Calculated properties

Formula	Case	Functional	Remark	Result
a-HfO₂ functionalized with OH at 6.7 groups/nm²	surface O atom (bonded to Hf, and to Hf of the adsorbate; level with the adsorbate-free surface's top heavy atom) beside the adsorbed product of the step O-H* + HfCl4 → O-HfCl3* + HCl, coverage 0.84 per nm²	PBEsol ΔSCF on r²SCAN+rVV10 geometries	its lab check passed, but had no case like this; one small patch, and a learned potential made the glass; the product may have lower forms	O 1s core ionization energy (relative to the vacuum level of the surface with no adsorbate, calibrated using one experimental peak) 534.80 eV; O 1s binding energy shift relative to the substrate peak 0.29 eV
H-covered Si(100)-p(2×1) with all dimers doubly occupied (one H per dimer Si)	O atom (in C7H7O; bonded to C, and to Si of the surface) of reacted benzaldehyde (turned into C7H7O (with H from the slab, on Si)), coverage 0.85 per nm²	HSE06 ΔSCF on r²SCAN+rVV10 geometries	its lab check passed, but had no case like this; other products may be lower	O 1s core ionization energy (relative to the vacuum level of the surface with no adsorbate, calibrated using one experimental peak) 536.24 eV
amorphous SiO2 with 4.1 OH per nm²	O atom (bonded to C and Ti; one of 3 alike) of intact adsorbed Ti(OMe)4, coverage 0.69 per nm²	r²SCAN ΔSCF on r²SCAN+rVV10 geometries	its lab check passed, but had no case like this; one small patch, and a learned potential made the glass; the surface is metastable, as it has a lower form	O 1s core ionization energy (relative to the vacuum level of the surface with no adsorbate, calibrated using one experimental peak) 537.17 eV; O 1s binding energy shift relative to the substrate peak -1.03 eV; initial-state part of BE(O 1s) − BE(substrate O 1s) -0.30 eV; O 1s XPS shift due to final-state effects, measured from the substrate's own peak -0.73 eV
gaseous (cyclopentadienyl)trimethoxotitanium (TiCp(OMe)3)	O atom (bonded to C and Ti; one of 3 alike), isolated molecule	HSE06 ΔSCF on r²SCAN+rVV10 geometries	-	O 1s core ionization energy (vacuum-level reference, calibrated using one measured peak) 536.51 eV; shift in O 1s core ionisation energy relative to oxygen attached to 2 H in H₂O gas -3.39 eV
bare α-Al2O3(0001)	surface O atom (bonded to 5 Al; 2.2 Å below the adsorbate-free surface's top heavy atom; one of 2 alike) beside reacted ZrCp(NMe2)3 (split into C6H18N3Zr (on Al and O) and C5H5 (on Al)), coverage 0.73 per nm²	r²SCAN ΔSCF on r²SCAN+rVV10 geometries	its lab check passed, but had no case like this; other products may be lower	O 1s core ionization energy (relative to the vacuum level of the surface with no adsorbate, calibrated using one experimental peak) 535.62 eV; O 1s binding energy shift relative to the substrate peak 0.28 eV; initial-state part of BE(O 1s) − BE(substrate O 1s) 0.37 eV; O 1s XPS shift due to final-state effects, measured from the substrate's own peak -0.09 eV
hydroxylated m-ZrO₂(1̄11) slab with 4.5 bridge-bonded OH per nm² of surface	O atom (in Cl2HHfO; bonded to H and Hf, and to Zr of the surface) of the adsorbed product of the step O-HfCl3* + H2O → O-HfCl2(OH)* + HCl (earlier: HfCl4 binds at O-H and loses Cl as HCl), coverage 0.75 per nm²	PBEsol ΔSCF on r²SCAN+rVV10 geometries	its lab check passed, but had no case like this; the product may have lower forms	O 1s core ionization energy (relative to the vacuum level of the surface with no adsorbate, calibrated using one experimental peak) 536.00 eV; O 1s binding energy shift relative to the substrate peak 1.17 eV
clean amorphous InGaZnO₄	O atom (bonded to Mo) of intact adsorbed MoO2Cl2, coverage 0.86 per nm²	r²SCAN ΔSCF on r²SCAN+rVV10 geometries	its lab check passed, but had no case like this; one small patch, and a learned potential made the glass; partly dissociated, with a bond stretched by over 18%; at best metastable, as a reacted form is lower; less sure, as electrons probably drifted into a level that the hole pulls down	O 1s core ionization energy (relative to the vacuum level of the surface with no adsorbate, calibrated using one experimental peak) 537.27 eV; O 1s binding energy shift relative to the substrate peak 1.23 eV; O 1s XPS shift due to final-state effects, measured from the substrate's own peak -0.28 eV
pristine Ru(0001)	O atom (in CHO2; bonded to H and C) of reacted HCOOH (split into CHO2 (on Ru) and H (on Ru)), coverage 0.99 per nm²	PBEsol ΔSCF on r²SCAN+rVV10 geometries	other products may be lower	O 1s XPS peak position on a Fermi-referenced binding-energy scale calibrated with one measured line 533.19 eV